Calculated properties

- NiSi [Pnma], H-O pair (interstitial H and O off-centre on a vacant Ni site), MnP type structure, 96-site supercell: r²SCAN (remark: not checked against measurements; may include binding to the vacancy beside O) binding energy Eb in the most energetically favorable arrangement identified (positive values indicate attraction) 0.461 eV
- reaction Si2Cl6* → 2 SiCl3* on Si-terminated tetragonal MoSi2(112) precovered with 9.7 O per nm², lateral cell area: 1.24 nm²: r²SCAN+rVV10//rev-vdW-DF2 (remark: the same calculation in rev-vdW-DF2 missed its lab check on clean surfaces' barriers; the surface itself rearranges; counts from the reactant's rearranged layer; the top may be too high, as its layer is in a higher form than the reactant's; the search may have missed a lower arrangement of the layer; may include a further rebuilding of the surface; a lower path may have been missed; only an estimate, as no saddle converged) Ea,app (from the gas-phase reactant) 1.78 eV
- bixbyite Y2O3, Ni dopant on an Y site (Ni_Y), charge -1, spin 1, on the Y site with 6 O at a mean 2.28 Å, about S6 symmetry, nucleus: O with 3 Y at 2.22 to 2.29 Å and 1 Ni at 2.24 Å, 2.24 Å from the atom with the most spin, mean of 6 alike: HSE ¹⁷O isotropic hyperfine coupling constant -13.3 MHz, anisotropic ¹⁷O hyperfine coupling constant b (A∥ = a + 2b) -3.69 MHz, ¹⁷O quadrupolar coupling constant CQ -2.37 MHz, quadrupolar asymmetry parameter ηQ 0.06, integrated spin magnetization in the atom's Voronoi volume 0.035 electrons, integrated s spin density inside the atomic PAW sphere 0.003 electrons
- Al3Sc [Pm-3m, cubic], random distribution of Ti on the Sc sublattice, 2.9 defects per 100 lattice sites, i.e. 12% of the Sc sublattice: LDA on PBEsol geometries g(EF), electronic density of states per atom at the Fermi level 0.33 states/(eV atom)
- amorphous InZnO_x (In/Zn = 5/1), O atom (neighbours In at 2.12 Å (which has 5 O), In at 2.12 Å (6 O), In at 2.18 Å (6 O), Zn at 2.32 Å (5 O)), pristine structure from quench run 7: r²SCAN ΔSCF (remark: not checked against measurements; a learned potential made the glass) oxygen 1s core-level binding energy minus its mean value in the film without defects -0.28 eV
- oxygen vacancy near the a-SiO2/β-Ga2O3(-201) interface, 3.1 Å into the amorphous SiO2 from interface 2, at a site bonded to 2 Si, Fermi level at the VBM of β-Ga2O3, against O2 molecules: r²SCAN (remark: one site in one model; not converged with the cell's size; not checked against measurements) defect formation energy E_f for q = +1 4.40 eV
- reaction Rh(Cp)* + H* → Rh* + CpH* on Rh(100): r²SCAN+rVV10//rev-vdW-DF2 (remark: this method puts whole depositions too far uphill) ΔE_rxn (species adsorbed separately) 0.29 eV
- CdTe (F-43m) with I replacing 1.56% of the Te atoms (2.3×10²⁰ cm⁻³), regular array of uncharged dopant atoms, r2SCAN+rVV10-optimized cell of the undoped host, spin-orbit effects omitted: TASK on r²SCAN geometries (remark: not checked against measurements) calculated intrinsic band gap of the host material 1.981 eV
- defect complex of C_O and H near the interface of amorphous HfO2 on amorphous InGa3Zn2O8, 6.8 Å deep in a-InGa3Zn2O8, measured from interface 2: HSE (remark: one site in one model; the defect moves or rebonds away from this site; an unsure charge correction; the passivant doesn't stay bonded at the defect; includes a wider rearrangement of the stack; not checked against measurements) binding energy (positive if bound) relative to interstitial H 4.9 Å into the amorphous InGa3Zn2O8, Fermi level at the VBM of amorphous InGa3Zn2O8 -0.70 eV, Eb (positive if bound) vs. interstitial H 4.9 Å into amorphous InGa3Zn2O8, EF at mid-gap of amorphous InGa3Zn2O8 -0.70 eV
- aqueous [TeO2F(OH)3]²⁻ + 2 H⁺ + 2 e⁻ → [TeO2F(OH)]²⁻ + 2 H2O: ωB97M-V/C-PCM//B3LYP-D4 with no outer waters (remark: the same calculation in ωB97M-V/SMD missed its lab check) E° vs SHE 0.93 V
- Ge-I, C interstitial (C_i), at the measured lattice, charge +1, spin 1/2, about C2v symmetry, nucleus: Ge with 1 C at 1.95 Å and 3 Ge at 2.43 to 2.55 Å, 1.95 Å from the atom with the most spin, mean of 2 alike: DD-PBE0 on HSE06 geometries (remark: the isotropic part lacks core polarization) isotropic component of the germanium-73 hyperfine tensor 6.86 MHz, anisotropic ⁷³Ge hyperfine coupling constant b (A∥ = a + 2b) 0.41 MHz
- Ca-doped polar orthorhombic Hf0.5Zr0.5O2 (Pca2₁) with Ca on 6.25% of cation sites and charge-compensating vacancies on 3.12% of O sites, (001) thin film, 0% epitaxial strain, one Hf15Zr15Ca2O62 SQS supercell, lowest unconstrained path found for ferroelectric switching of 32 f.u.: HSE06 on r²SCAN+rVV10 geometries (remark: not checked against measurements; the path passes a structure below both polar states) barrier height for polarization switching 32.1 meV per formula unit
- GaAs [F-43m, cubic], Cd_Ga at the As core of the 90° Shockley partial dislocation, Burgers vector 1/6⟨112⟩, line along ⟨110⟩, glide plane (111), core structure: glide set, with the double-period reconstruction, one defect per 16.0 Å of line: r²SCAN dNN(Cd) at the dislocation core, q = -1 2.60 Å, q_Löwdin(Cd) at the dislocation core, defect charge q = -1 1.27 e, distance from the dislocation core center to the most stable site, q = -1 4.4 Å, excess Voronoi volume of its most stable site in the clean dislocation core, for charge state -1 6.0 %
- Pca2₁ HfO2 with Sr on 3.12% and Ta on 6.25% of the cation sites, zero external stress, single Hf29Ta2SrO64 SQS cell, concerted ferroelectric switching via tetragonal geometry: r²SCAN (remark: the same calculation in r2SCAN+rVV10 missed its lab check; real films switch at far lower fields) Ec,int from the path's maximum slope, forward direction 15.2 MV/cm, intrinsic coercive field from the maximum slope of the switching path, backward 14.7 MV/cm
- amorphous SiO2 with 4.1 OH per nm², C atom (in C3H9O3Si; bonded to 3 H and O; one of 3 alike) of the adsorbed product of the step O-H* + SiPh(OMe)3 → O-Si(OMe)3* + C6H6, coverage 0.69 per nm²: r²SCAN ΔSCF on r²SCAN+rVV10 geometries (remark: not checked against measurements; one small patch, and a learned potential made the glass; the surface is metastable, as it has a lower form; the product may have lower forms) ΔBE(C 1s) referenced to C with 3 H neighbors and one O neighbor in gaseous SiPh(OMe)3 0.09 eV
- 4H-SiC (P63mc) doped with thallium to 3.0×10²¹ cm⁻³ (6.25% of the carbon sites), periodic array of neutral dopants, hexagonal site next to 4 Si, undoped r2SCAN lattice, site symmetry 3m: r²SCAN (remark: not checked against measurements; the structure may be peculiar to so small a cell; another form is close in energy, and other methods may prefer it) c-axis lattice strain upon cell relaxation 3.592 %, in-plane lattice strain (⊥ c) on relaxing the cell 1.573 %, solute lattice expansion coefficient (linear strain per solute number density) 7.43 Å³, calculated shift in band-gap energy when only the dopants' lattice strain is included -0.099 eV